With r2SCAN+rVV10, we obtain for charge-compensated Mg-doped tetragonal HfO2 (P42/nmc) with Mg on 6.25% of cation sites and vacancies on 3.12% of O sites (coherent with the (111) plane of the polar phase at -2% biaxial strain, in its own most stable orientation, one SQS supercell (Hf30Mg2O62)) (remark: the tetragonal cell is distorted, and is tetragonal only on average) a density of 9.941 g/cc and an effective polar phonon frequency of 233 cm^-1.
With PBEsol, we obtain for random substitution of aluminum by bromine in Al [Fm-3m] (concentration of 5.8 per 100 host sites) (remark: the lattice partly rebuilt itself on relaxing; a cell changed shape, which a film might not allow) a density of 2.87 g/cc and a ΔV/V0 vs. the defect-free crystal with equal site count (uncertainty ≥ 0.5 percentage points) of 7.2 %.
Calculations on monoclinic ZrO2 (P21/c) with Sr on 3.12% of its metal sites, 1.56% of its O sites vacant as charge compensation and an extra 1.56% vacant without it (stress-free, Zr31SrO62 SQS supercell, one configuration) with r2SCAN+rVV10 yield a density of 5.772 g/cc and an effective polar phonon frequency of 345 cm^-1.
Calculations on solid Ti2(C7H17N2O)2(OiPr)6 (C7H17N2O has SMILES CN(C)CC([O-])CN(C)C) (molecular crystal, space group C2/c, 4 formula units per primitive cell, hypothetical packing copied from the Zr analogue, an ordered model of a disordered crystal) with rev-vdW-DF2 yield a density of 1.197 g/cc and a cell edge length parallel to the unique axis of 11.832 Å.
With PBEsol, we obtain for Ni45Al30O25 with an amorphous structure (quenched from the melt, started from a ferromagnetic spin configuration) (remark: its elements have begun to separate, so it may depend on the cell's size; a learned potential made the glass) a density of 5.57 g/cc.
With rev-vdW-DF2, we obtain for solid Gd(thd)3(C7H10N2) (C7H10N2 has SMILES CN(C)c1ccncc1) (molecular crystal, P21, Z = 2 (primitive cell), model packing from the Tb analogue, not an observed structure) a density of 1.336 g/cc and a cell edge length parallel to the unique axis of 18.763 Å.
With r2SCAN+rVV10, we obtain for Ho-substituted m-phase ZrO2 (P21/c) with a Ho cation fraction of 6.25% and a compensating O-vacancy fraction of 1.56% (stress-free, Zr30Ho2O63 SQS supercell, one configuration) a density of 5.952 g/cc and an effective polar phonon frequency of 345 cm^-1.
With r2SCAN+rVV10, we obtain for monoclinic (P21/c) Hf0.75Zr0.25O2 with Ti on 3.12% of the cation sites (stress-free, one quasi-random Hf23Zr8TiO64 cell) a density of 8.938 g/cc and an effective polar phonon frequency of 344 cm^-1.
Calculations on polar orthorhombic (Pca21) ZrO2 with Sc on 12.5% of the cation sites and compensating vacancies on 3.12% of the O sites ((001) film, εxx = εyy = -2%, single SQS cell (Zr28Sc4O62)) with r2SCAN+rVV10 (remark: the polar phase is strongly distorted) yield a density of 5.888 g/cc and an effective polar phonon frequency of 245 cm^-1.
With PBEsol, we obtain for O atoms randomly occupying interstitial sites in Mo3Al [Pm-3n] (concentration of 12.0 per 100 host sites) a density of 8.42 g/cc and a ΔV/V0 vs. the defect-free crystal with equal site count (uncertainty ≥ 0.5 percentage points) of 7.5 %.
With rev-vdW-DF2, we obtain for solid Hf2(C7H17N2O)2(OiPr)6 (C7H17N2O has SMILES CN(C)CC([O-])CN(C)C) (molecular crystal, C2/c, Z = 4 per primitive cell, hypothetical packing taken from the Zr analogue, ordered model of a disordered structure) a density of 1.598 g/cc and a cell edge length parallel to the unique axis of 12.280 Å.
Calculations on polar orthorhombic (Pca21) Hf0.75Zr0.25O2 with Ti on 6.25% of the cation sites (stress-free, one quasi-random Hf23Zr7Ti2O64 cell) with r2SCAN+rVV10 yield a density of 9.221 g/cc and an effective polar phonon frequency of 300 cm^-1.
With PBEsol, we obtain for random substitution of ruthenium by magnesium in Ru [P63/mmc] (concentration of 3.1 per 100 host sites) a density of 12.3 g/cc and a ΔV/V0 vs. the defect-free crystal with equal site count (uncertainty ≥ 0.5 percentage points) of 0.5 %.
Calculations on solid Os(C9H12)(acac)2 (C9H12 has SMILES C1=CC2CC=CC(C1)C2) (molecular crystal, space group P-1, 2 formula units per primitive cell, hypothetical packing copied from the Ru analogue) with rev-vdW-DF2 yield a density of 1.942 g/cc and a lowest optical phonon frequency at q = 0 of 20 cm^-1.
With PBEsol, we obtain for randomly placed Mo atoms on Cu sites in Cu [Fm-3m] (12.0 per 100 lattice sites, begun with parallel moments) (remark: relaxed without spin) a density of 9.42 g/cc and a ΔV/V0 vs. the defect-free crystal with equal site count (uncertainty ≥ 0.5 percentage points) of 5.5 %.
With rev-vdW-DF2, we obtain for solid Cr(C13H19)2 (C13H19 has SMILES C=C(C)[CH-]C1=CCC2CC1C2(C)C) (molecular crystal, space group P212121, 8 formula units per primitive cell) a density of 1.248 g/cc, a smallest lattice constant of 11.929 Å, a lattice constant along the cell axis of intermediate length of 14.749 Å and a greatest of the three unit-cell edge lengths of 24.356 Å.
With r2SCAN+rVV10, we obtain for monoclinic (P21/c) Hf0.5Zr0.5O2 with Zn on 6.25% of the cation sites and W on 6.25% of the cation sites (stress-free, one quasi-random Hf14Zr14Zn2W2O64 cell) a density of 8.015 g/cc and an effective polar phonon frequency of 335 cm^-1.
Calculations on tetragonal (P42/nmc) ZrO2 with La on 6.25% of the cation sites, Sc on 6.25% of the cation sites and compensating vacancies on 3.12% of the O sites (stress-free, one quasi-random Zr28La2Sc2O62 cell) with r2SCAN+rVV10 (remark: the tetragonal cell is distorted, and is tetragonal only on average) yield a density of 5.976 g/cc.
With rev-vdW-DF2, we obtain for solid Cr(C7H5F3)(C7H5N) (C7H5F3 has SMILES FC(F)(F)c1ccccc1, C7H5N has SMILES N#Cc1ccccc1) (molecular crystal, space group P21/c, Z = 4 in the primitive cell) a density of 1.715 g/cc, a cell edge length parallel to the unique axis of 7.739 Å and a lowest optical phonon frequency at q = 0 of 33 cm^-1.
Calculations on Hf0.5Zr0.5O2:La,H (P21/c monoclinic) with 6.25% cation-site La and 3.12% anion-site H (stress-free, Hf15Zr15La2O62H2 SQS supercell, one configuration) with r2SCAN+rVV10 yield a density of 7.847 g/cc and an effective polar phonon frequency of 343 cm^-1.
With PBEsol, we obtain for O atoms randomly occupying interstitial sites in Ni3Al [Pm-3m] (defect-to-lattice-site ratio 12.0:100, initial spin moments aligned parallel) a density of 7.36 g/cc and a ΔV/V0 vs. the defect-free crystal with equal site count (uncertainty ≥ 0.5 percentage points) of 9.2 %.
With PBEsol, we obtain for random substitution of tantalum by molybdenum in Ta [Im-3m] (concentration of 6.0 per 100 host sites) a density of 16.8 g/cc and a ΔV/V0 vs. the defect-free crystal with equal site count (uncertainty ≥ 0.5 percentage points) of -0.9 %.
With rev-vdW-DF2, we obtain for solid Zr2(hmds)2(NMe2)4Cl2 (molecular crystal, space group C2/c, Z = 2 in the primitive cell) a density of 1.352 g/cc and a cell edge length parallel to the unique axis of 10.307 Å.
With PBEsol, we obtain for random substitution of aluminum by silicon in Al3Sc [Pm-3m] (Al-site fraction 4%, overall site fraction 2.9/100) a density of 3.11 g/cc and a ΔV/V0 vs. the defect-free crystal with equal site count (uncertainty ≥ 0.5 percentage points) of -0.8 %.
Calculations on C atoms randomly occupying interstitial sites in Ru2Al3 [I4/mmm] (concentration of 6.0 per 100 host sites) with PBEsol yield a density of 6.84 g/cc and a ΔV/V0 vs. the defect-free crystal with equal site count (uncertainty ≥ 0.5 percentage points) of 3.3 %.
With r2SCAN+rVV10, we obtain for monoclinic ZrO2, space group P21/c, with Ge on 3.12% and Sn on 3.12% of cation sites (stress-free, Zr30GeSnO64 SQS supercell, one configuration) a density of 5.855 g/cc and an effective polar phonon frequency of 346 cm^-1.
With r2SCAN+rVV10, we obtain for Hf0.5Zr0.5O2 in the polar orthorhombic (Pca2₁) phase with anion-site N (3.12%) and compensating vacancies on 1.56% of the O sites ((001) film, εxx = εyy = -2%, single SQS cell (Hf16Zr16O61N2)) a density of 8.438 g/cc and an effective polar phonon frequency of 330 cm^-1.
Calculations on solid Fe(phen)2(CNS)2 (molecular crystal, space group Pbcn, 4 formula units per primitive cell) with rev-vdW-DF2 yield a density of 1.593 g/cc, a smallest lattice constant of 9.877 Å, a lattice constant along the cell axis of intermediate length of 13.231 Å and a greatest of the three unit-cell edge lengths of 16.986 Å.
Calculations on monoclinic (P21/c) ZrO2 with N on 1.56% of the anion sites and Cl on 1.56% of the anion sites (stress-free, Zr32O62NCl cell) with r2SCAN+rVV10 yield a density of 5.835 g/cc and an effective polar phonon frequency of 344 cm^-1.
Calculations on cation-codoped polar orthorhombic Hf0.5Zr0.5O2 containing Mg (6.25% of cation sites) and Ta (12.5% of cation sites) (stress-free, Hf13Zr13Ta4Mg2O64 SQS supercell, one configuration) with r2SCAN+rVV10 yield a density of 8.322 g/cc and an effective polar phonon frequency of 304 cm^-1.
Calculations on calcium and molybdenum co-doped tetragonal-phase HfO2 (P42/nmc), at 3.12% and 3.12% of cation sites, respectively (stress-free, Hf30CaMoO64 SQS supercell, one configuration) with r2SCAN+rVV10 yield a density of 10.168 g/cc and an effective polar phonon frequency of 197 cm^-1.
Calculations on random substitution of rhodium by germanium in Rh [Fm-3m] (concentration of 2.9 per 100 host sites) with PBEsol yield a density of 12.6 g/cc and a ΔV/V0 vs. the defect-free crystal with equal site count (uncertainty ≥ 0.5 percentage points) of 0.2 %.